crystal & space group & theory & atomic volume [Å³/atom] \\
\hline
Cu$_{5}$AuBr$_{6}$ & P3m1, no. 156 & SevenNet-0 (machine-learned potential) & 24.1 \\
Zr$_{2}$CaSrO$_{6}$ & P4/mmm, no. 123 & DFT-PBEsol & 13.9 \\